| formula | symmetry | method | result |
|---|---|---|---|
| Ni1 Sb1 Y2 | Amm2, #38 | DFT-r2SCAN | total DOS at the Fermi energy calculated with SOC 0.54 per eV per atom |
| Al3 Ca6 N18 Si8 | P1, #1 | DFT-r2SCAN | m*_DOS (electrons) 4.2 m_e; conduction band effective density of states N_c at 300 K 2.2e+20 cm^-3; gap to the next-higher conduction band in the same spin channel 3.03 eV; absolute energy difference between the majority- and minority-spin conduction band edges 3.09 eV; m_h* 3.5 m_e; m_dh* 3.5 m_e |